Computed values

| crystal | symmetry | system | method | remark | result |
|---|---|---|---|---|---|
| MgCaBaAsP | Cmc21 | - | r²SCAN and r²SCAN+rVV10 | - | highest linear electro-optical (Pockels) coefficient 4.71 pm/V; largest EO figure of merit n³r 102 pm/V; maximum electro-optic figure of merit n³r/ε (ε along the field) 5.88 pm/V |
| ordered AgIn0.5Ga0.5Te2 | I-42m | - | HSE06 + SOC | - | a-axis Seebeck coefficient αa (undoped, T = 300 K) -444 μV/K; a-axis Seebeck coefficient αa (undoped, T = 600 K) -274 μV/K; a-axis Seebeck coefficient αa (undoped, T = 900 K) -205 μV/K; thermoelectric power of the undoped crystal parallel to the c axis at 300 K -545 μV/K; thermoelectric power of the undoped crystal parallel to the c axis at 600 K -276 μV/K; thermoelectric power of the undoped crystal parallel to the c axis at 900 K -187 μV/K |
| PbCuEr | P63mc | mobile electrons | HSE06 hybrid DFT | - | Seebeck coefficient at 600 K and a carrier concentration of 1e+18 cm⁻³ -19 μV/K; Seebeck coefficient at 600 K and a carrier concentration of 1e+19 cm⁻³ -20 μV/K; Seebeck coefficient at 600 K and a carrier concentration of 1e+20 cm⁻³ -20 μV/K; Seebeck coefficient at 600 K and a carrier concentration of 1e+21 cm⁻³ -20 μV/K |
| ZrPtAl | P-62c | - | r2SCAN meta-GGA | - | superconducting Tc (mu* = 0.10) 7.7 K; superconducting Tc (mu* = 0.16) 4.6 K |
| Tl2Ba | P63/mmc | holes in the valence band | r²SCAN + SOC | The undoped crystal's own electrons and holes change the coefficient by 10 μV/K or more up to 10²⁰ per cm³ at 300 K, up to 10²⁰ at 600 K and up to 10²¹ at 900 K, and the second set's often at heavier doping and lower temperature too. Those values, of which some even have their sign reversed, hang on the overlap, and on giving electrons and holes the same relaxation time. r2SCAN can close a real gap. HSE06 gives these bands no gap | Seebeck coefficient at 900 K and a carrier concentration of 1e+18 cm⁻³ -37 μV/K; Seebeck coefficient at 900 K and a carrier concentration of 1e+19 cm⁻³ -36 μV/K; Seebeck coefficient at 900 K and a carrier concentration of 1e+20 cm⁻³ -26 μV/K; Seebeck coefficient at 900 K and a carrier concentration of 1e+21 cm⁻³ 28 μV/K |
| NaBa2IO6 | Fm-3m | holes | r²SCAN + SOC | - | Seebeck coefficient at 900 K and a carrier concentration of 1e+18 cm⁻³ 863 μV/K; Seebeck coefficient at 900 K and a carrier concentration of 1e+19 cm⁻³ 664 μV/K; Seebeck coefficient at 900 K and a carrier concentration of 1e+20 cm⁻³ 466 μV/K; Seebeck coefficient at 900 K and a carrier concentration of 1e+21 cm⁻³ 267 μV/K |
| vanadium monoxide | Pmmn | - | r²SCAN+U | - | mean linear thermal expansivity at 100 K 2.2 ppm/°C; mean linear thermal expansivity at 200 K 6.3 ppm/°C; mean linear thermal expansivity at 300 K 8.4 ppm/°C; mean linear thermal expansivity at 400 K 9.4 ppm/°C; mean linear thermal expansivity at 500 K 10.0 ppm/°C; mean linear thermal expansivity at 700 K 10.5 ppm/°C |
| Fe4O3F5 | Cmcm | at 600 K | r²SCAN+U | - | κL along a in a single 100 nm grain 2.7 W/mK; lattice contribution to the thermal conductivity along b within one grain of size 100 nm 3.7 W/mK; lattice thermal conductivity along the c axis within a single 100 nm grain 3.5 W/mK |